Calculated properties

gas-phase dissociation Sn(OH)(acac)⁺ → Sn(acac) + OH⁺, acac: acetylacetonato by ωB97M-V//ωB97X-D3(BJ) (remark: not checked against measurements) -> fragmentation energy at 0 K 8.94 eV
gas-phase dissociation GeHEt3⁺ → GeEt3 + H⁺ by ωB97M-V//ωB97X-D3(BJ) (remark: not checked against measurements) -> fragmentation energy at 0 K 8.46 eV
gas-phase dissociation WEtCl5⁻ → WCl5 + C2H5⁻ by ωB97M-V//ωB97X-D3(BJ) (remark: not checked against measurements; far from the other functionals) -> fragmentation energy at 0 K 5.01 eV
Ru(CO)2⁻ + H dissociation channel of isolated RuH(CO)2⁻ by ωB97M-V//ωB97X-D3(BJ) (remark: not checked against measurements; unsure, as CCSD(T) disagrees) -> fragmentation energy at 0 K 3.16 eV
gas-phase dissociation Zr(SiMe3)Cl3⁺ → Zr(SiMe3)Cl2⁺ (rearranged) + Cl by ωB97M-V//ωB97X-D3(BJ) (remark: not checked against measurements) -> fragmentation energy at 0 K 3.51 eV
gas-phase dissociation HfCpH3⁺ (rearranged) → HfH3 + Cp⁺ by ωB97M-V//ωB97X-D3(BJ) (remark: not checked against measurements) -> fragmentation energy at 0 K 5.33 eV
reaction CF3CHFCF3⁺(g) → CF3CHF(g) + CF3⁺(g), parent molecule: 1,1,1,2,3,3,3-heptafluoropropane by ωB97M-V//ωB97X-D3(BJ) (remark: not checked against measurements) -> fragmentation energy at 0 K 0.67 eV
reaction C2H5F⁺(g) → CH2F(g) + CH3⁺(g), parent molecule: fluoroethane by ωB97M-V//ωB97X-D3(BJ) (remark: not checked against measurements) -> fragmentation energy at 0 K 2.35 eV
the gas-phase dissociation SeCl(OEt)⁺ → Se(OEt) + Cl⁺ by ωB97M-V//ωB97X-D3(BJ) (remark: not checked against measurements) -> fragmentation energy at 0 K 7.07 eV
unimolecular decomposition of the free MgF(NH2) cation to F + Mg(NH2)⁺ by ωB97M-V//ωB97X-D3(BJ) (remark: not checked against measurements) -> fragmentation energy at 0 K 4.11 eV
gas-phase dissociation Ga(C5Me5)Me⁻ (rearranged) → Ga(C5Me5) + CH3⁻ by ωB97M-V//ωB97X-D3(BJ) (remark: not checked against measurements) -> fragmentation energy at 0 K 1.77 eV
dissociation of Ru(C2H4)⁻ into Ru⁻ and C2H4 in the gas phase by ωB97M-V//ωB97X-D3(BJ) (remark: not checked against measurements; spin-contaminated; an atom's spin-orbit lowering may be too small) -> fragmentation energy at 0 K 0.99 eV
gas-phase dissociation Ta(NtBu)(NEtMe)3⁻ → Ta(NEtMe)3 + NtBu⁻ by ωB97M-V//ωB97X-D3(BJ) (remark: not checked against measurements; the ion is at best metastable) -> fragmentation energy at 0 K 5.60 eV
gas-phase dissociation SiH3(OEt)⁺ → SiH2(OEt) + H⁺ by ωB97M-V//ωB97X-D3(BJ) (remark: not checked against measurements) -> fragmentation energy at 0 K 7.50 eV
the gas-phase dissociation IrO2I2⁻ → IrO2I + I⁻ by ωB97M-V//ωB97X-D3(BJ) (remark: not checked against measurements) -> fragmentation energy at 0 K 1.55 eV
breakup of free Co(CO)2(NO)(N2)⁻ (a cluster of weakly interacting fragments) into the Co(CO)2(N2)⁻ anion and neutral NO by ωB97M-V//ωB97X-D3(BJ) (remark: not checked against measurements; the double hybrid and the other functionals disagree; spin-contaminated) -> fragmentation energy at 0 K 1.79 eV